DFT results

[DFT (r2SCAN)] the bcc Mo(110) / fcc Ir(111) junction, listed from the bottom up, matched at 11:12 surface cells, strained by up to 1.8%, each crystal's close-packed rows turned from the last one's by 13° (remark: an idealized interface): interfacial separation between the underlying Mo and the overlying Ir = 2.29 Å, shortest Mo–Ir distance across the interface between the lower Mo and upper Ir slabs = 2.48 Å
[DFT (r2SCAN)] the hcp Ru(0001) / D022 Al3Ta(112) junction, listed from the bottom up, matched at 13:3 surface cells, strained by up to 2%, each crystal's close-packed rows turned from the last one's by 21° (remark: an idealized interface): interlayer separation at the Ru/Al₃Ta interface, Ru underneath = 2.25 Å, closest Ru–Al contact across the lower Ru/upper Al₃Ta interface = 2.46 Å, closest Ru–Ta contact across the lower Ru/upper Al₃Ta interface = 2.47 Å
[DFT (r2SCAN)] the L12 Al3Sc(111) / 4 atomic planes of hcp Ti(0001) / L12 Al3Sc(111) junction, listed from the bottom up, matched at 1:4:1 surface cells, strained by up to 1%, close-packed rows parallel, the two leads aligned (remark: an idealized interface): interlayer spacing (between the lower Al3Sc and the Ti) = 2.37 Å, minimum interatomic distance d_min(Al–Ti) from the lower Al₃Sc slab to the Ti layer = 2.78 Å, minimum interatomic distance d_min(Sc–Ti) from the lower Al₃Sc slab to the Ti layer = 3.02 Å
[DFT (r2SCAN)] the fcc Cu(111) / FeB-type HfSi(010) junction, listed from the bottom up, matched at 12:2 surface cells, strained by up to 2.3%, each crystal's close-packed rows turned from the last one's by 1° (remark: an idealized interface): interlayer separation at the Cu/HfSi interface, Cu underneath = 2.07 Å, closest Cu–Si contact across the lower Cu/upper HfSi interface = 2.28 Å, closest Cu–Hf contact across the lower Cu/upper HfSi interface = 2.60 Å
[DFT (r2SCAN)] bcc molybdenum (110) junction with a 3-atomic-plane Ta-terminated rock-salt TaN(111) liner, stacking sequence from the bottom, 6:5:6 surface-cell match, coherency strain at most 0.9%, relative azimuthal rotation of close-packed rows between neighbours 19° then 19° (remark: an idealized interface): interlayer spacing between the TaN and the upper Mo = 2.40 Å, d_min(N-Mo) between the TaN and the top Mo = 3.71 Å, d_min(Ta-Mo) between the TaN and the top Mo = 2.62 Å
[DFT (r2SCAN)] the bcc W(110) / L10 TiAl(101) junction, listed from the bottom up, matched at 12:6 surface cells, strained by up to 2.4%, close-packed rows parallel (remark: an idealized interface): interlayer separation at the W/TiAl interface, W underneath = 2.27 Å, closest W–Al contact across the lower W/upper TiAl interface = 2.67 Å, closest W–Ti contact across the lower W/upper TiAl interface = 2.70 Å
[r2SCAN+rVV10] C11b MoSi2(110) / one sheet of h-BN / C11b MoSi2(110) junction, listed from the bottom up, matched at 1:3:1 surface cells, strained by up to 2.2%, close-packed rows parallel, taking the sheet's zigzag rows (remark: an idealized interface): interlayer spacing (between the lower MoSi2 and the h-BN) = 2.74 Å, shortest Si-B distance (between the lower MoSi2 and the h-BN) = 3.07 Å, shortest Si-N distance (between the lower MoSi2 and the h-BN) = 2.74 Å, shortest Mo-B distance (between the lower MoSi2 and the h-BN) = 3.08 Å, shortest Mo-N distance (between the lower MoSi2 and the h-BN) = 2.58 Å
[DFT (r2SCAN)] N-terminated rock-salt TaN(111) / CsCl-type NiAl(110) junction, bottom layer named first, 11:8 surface-cell coincidence, residual strain ≤ 1.8%, close-packed rows at 8° to those of the preceding crystal (remark: an idealized interface): interlayer spacing (between the lower TaN and the upper NiAl) = 1.74 Å, minimum distance between N in the bottom TaN layer and Al in the top NiAl layer = 1.87 Å, minimum distance between N in the bottom TaN layer and Ni in the top NiAl layer = 1.93 Å, minimum distance between Ta in the bottom TaN layer and Al in the top NiAl layer = 2.97 Å, minimum distance between Ta in the bottom TaN layer and Ni in the top NiAl layer = 2.44 Å
[DFT (r2SCAN)] CsCl-type RuAl(110) / 4 atomic planes of bcc W(110) / CsCl-type RuAl(110) junction, lowest layer listed first, matched at 2:4:2 surface cells, strain within 3.9%, close-packed rows parallel (remark: an idealized interface): interlayer spacing (between the lower RuAl and the W) = 2.22 Å, minimum interatomic distance d_min(Al–W) from the lower RuAl slab to the W layer = 2.78 Å, minimum interatomic distance d_min(Ru–W) from the lower RuAl slab to the W layer = 2.61 Å
[DFT (r2SCAN)] CsCl-type NiAl(110) / 4 atomic planes of bcc Ta(110) / CsCl-type NiAl(110) junction, listed from the bottom up, matched at 4:6:4 surface cells, each crystal's close-packed rows turned from the last one's by 16° then 16° (remark: an idealized interface): interlayer spacing (between the Ta and the upper NiAl) = 2.31 Å, minimum interatomic distance d_min(Ta–Al) between Ta and the upper NiAl slab = 2.77 Å, minimum interatomic distance d_min(Ta–Ni) between Ta and the upper NiAl slab = 2.67 Å
[DFT (r2SCAN)] fcc Ir(111) / D022 Al3Nb(112) junction, bottom layer named first, 13:3 surface-cell coincidence, residual strain ≤ 2.2%, close-packed rows at 21° to those of the preceding crystal (remark: an idealized interface): interlayer separation at the Ir/Al₃Nb interface, Ir underneath = 2.24 Å, closest Ir–Al contact across the lower Ir/upper Al₃Nb interface = 2.42 Å, closest Ir–Nb contact across the lower Ir/upper Al₃Nb interface = 2.54 Å
[DFT (r2SCAN)] bcc molybdenum (110) junction with a 3-atomic-plane N-terminated rock-salt TiN(111) liner, lowest layer listed first, matched at 10:9:10 surface cells, strain within 0.9%, close-packed rows parallel (remark: an idealized interface): interlayer spacing between the TiN and the upper Mo = 1.25 Å, d_min(N-Mo) between the TiN and the top Mo = 2.07 Å, d_min(Ti-Mo) between the TiN and the top Mo = 2.86 Å
[DFT (r2SCAN)] the Al-terminated θ-CuAl2(110) / 7 atomic planes of Ta-terminated rock-salt TaN(111) / Al-terminated θ-CuAl2(110) junction, listed from the bottom up, matched at 3:7:3 surface cells, strained by up to 2.1%, each crystal's close-packed rows turned from the last one's by 17° then 17° (remark: an idealized interface; a lower structure may exist): interlayer distance between the lower CuAl₂ and TaN = 2.27 Å, shortest interfacial Al-N distance, bottom CuAl₂ to TaN = 3.50 Å, shortest interfacial Al-Ta distance, bottom CuAl₂ to TaN = 2.78 Å, shortest interfacial Cu-N distance, bottom CuAl₂ to TaN = 3.30 Å, shortest interfacial Cu-Ta distance, bottom CuAl₂ to TaN = 2.55 Å
[DFT (r2SCAN)] the hcp Ru(0001) / 3 atomic planes of Ta-terminated rock-salt TaN(111) / CsCl-type NiAl(110) junction, listed from the bottom up, matched at 21:16:11 surface cells, strained by up to 2.9%, each crystal's close-packed rows turned from the last one's by 11° then 11° (remark: an idealized interface): interface spacing between the bottom Ru and TaN = 2.25 Å, nearest-neighbor Ru-N distance (shortest) across the lower TaN/Ru interface = 3.51 Å, nearest-neighbor Ru-Ta distance (shortest) across the lower TaN/Ru interface = 2.45 Å
[DFT (r2SCAN)] fcc Cu(111) / Al-terminated Cmmm Al2Ti(001) junction, bottom layer named first, 18:4 surface-cell coincidence, residual strain ≤ 2.5%, close-packed rows at 2° to those of the preceding crystal (remark: an idealized interface): interlayer separation at the Cu/Al₂Ti interface, Cu underneath = 2.13 Å, closest Cu–Al contact across the lower Cu/upper Al₂Ti interface = 2.37 Å, closest Cu–Ti contact across the lower Cu/upper Al₂Ti interface = 3.77 Å
[DFT (r2SCAN)] bcc tungsten (110) junction with a 7-atomic-plane N-terminated rock-salt TiN(111) liner, lowest layer listed first, matched at 10:9:10 surface cells, strain within 1.3%, close-packed rows parallel (remark: an idealized interface): interface spacing between the bottom W and TiN = 1.25 Å, nearest-neighbor W-N distance (shortest) across the lower TiN/W interface = 2.07 Å, nearest-neighbor W-Ti distance (shortest) across the lower TiN/W interface = 2.92 Å
[DFT (r2SCAN)] fcc Ir(111) / Ti-terminated C49 TiSi2(010) junction, bottom layer named first, 12:6 surface-cell coincidence, residual strain ≤ 2.1%, close-packed rows at 14° to those of the preceding crystal (remark: an idealized interface): interlayer separation at the Ir/TiSi₂ interface, Ir underneath = 2.14 Å, closest Ir–Si contact across the lower Ir/upper TiSi₂ interface = 2.37 Å, closest Ir–Ti contact across the lower Ir/upper TiSi₂ interface = 2.46 Å
[DFT (r2SCAN)] stack of fcc copper (111) topped by C49-phase ZrSi₂ (001), bottom layer named first, 19:4 surface-cell coincidence, residual strain ≤ 2.4%, close-packed rows at 1° to those of the preceding crystal (remark: an idealized interface): interlayer separation at the Cu/ZrSi₂ interface, Cu underneath = 2.03 Å, closest Cu–Si contact across the lower Cu/upper ZrSi₂ interface = 2.23 Å, closest Cu–Zr contact across the lower Cu/upper ZrSi₂ interface = 2.57 Å
[r2SCAN+rVV10] Al-terminated θ-CuAl2(110) / one sheet of graphene / Al-terminated θ-CuAl2(110) junction, listed bottom to top, matched 1:4:1 in surface cells, largest strain 1.3%, twist angles 28° then 28° between close-packed rows of neighbouring layers, using the sheet's zigzag rows (remark: an idealized interface): interlayer spacing (between the graphene and the upper CuAl2) = 3.19 Å, shortest C-Al distance (between the graphene and the upper CuAl2) = 3.18 Å, shortest C-Cu distance (between the graphene and the upper CuAl2) = 3.65 Å
[DFT (r2SCAN)] two-terminal structure with fcc Rh(111) leads joined by a bcc Ta(110) film of 7 atomic layers, layers named in order from the bottom, domain matching 11:9:11 in surface cells, strain within 0.4%, close-packed rows offset in azimuth by 5° then 5° relative to the preceding layer, two leads crystallographically aligned (remark: an idealized interface): interlayer spacing at the bottom Rh/Ta interface = 2.21 Å, shortest Rh–Ta distance across the interface between the lower Rh and the Ta layer = 2.58 Å
[DFT (r2SCAN)] the fcc Al(111) / 4 atomic planes of hcp Ru(0001) / fcc Al(111) junction, listed from the bottom up, strained by up to 3%, close-packed rows parallel, the two leads aligned (remark: an idealized interface): layer spacing where the ruthenium meets the upper aluminum = 2.02 Å, shortest Ru–Al bond length at the upper Ru/Al interface = 2.58 Å
[DFT (r2SCAN)] Si-terminated fluorite NiSi2(111) / 7 atomic planes of Ta-terminated rock-salt TaN(111) / Si-terminated fluorite NiSi2(111) junction, layers named in order from the bottom, domain matching 3:4:3 in surface cells, strain within 3%, close-packed rows offset in azimuth by 30° then 30° relative to the preceding layer, two leads crystallographically aligned (remark: an idealized interface): perpendicular distance from the topmost atomic plane of TaN to the first atomic plane of the NiSi₂ above = 2.11 Å, nearest-neighbour N–Si spacing (minimum) between the TaN and the overlying NiSi₂ = 3.33 Å, nearest-neighbour Ta–Si spacing (minimum) between the TaN and the overlying NiSi₂ = 2.48 Å, nearest-neighbour Ta–Ni spacing (minimum) between the TaN and the overlying NiSi₂ = 2.94 Å
[DFT (r2SCAN)] structure with 4 atomic layers of rocksalt TaN (001) sandwiched between hcp ruthenium (0001) leads, stacking sequence from the bottom, 15:10:15 surface-cell match, coherency strain at most 1.8%, relative azimuthal rotation of close-packed rows between neighbours 4° then 4° (remark: an idealized interface): interface spacing between the bottom Ru and TaN = 2.51 Å, nearest-neighbor Ru-N distance (shortest) across the lower TaN/Ru interface = 2.30 Å, nearest-neighbor Ru-Ta distance (shortest) across the lower TaN/Ru interface = 2.45 Å
[DFT (r2SCAN)] film of titanium-terminated, (111)-oriented rock-salt TiN, 7 atomic planes thick, between two (110) faces of C11b-phase MoSi₂, stacking sequence from the bottom, 3:7:3 surface-cell match, coherency strain at most 0.8%, relative azimuthal rotation of close-packed rows between neighbours 19° then 19° (remark: an idealized interface): interlayer distance between the lower MoSi₂ and TiN = 2.32 Å, shortest interfacial Si-N distance, bottom MoSi₂ to TiN = 3.42 Å, shortest interfacial Si-Ti distance, bottom MoSi₂ to TiN = 2.47 Å, shortest interfacial Mo-N distance, bottom MoSi₂ to TiN = 3.64 Å, shortest interfacial Mo-Ti distance, bottom MoSi₂ to TiN = 2.63 Å